Crystal, Space group, Method, Mean distance from the Cd site to its 6 nearest neighbours [Å]
Sn₄Cd₂S₃Se₃, P2/m, PBEsol, 2.803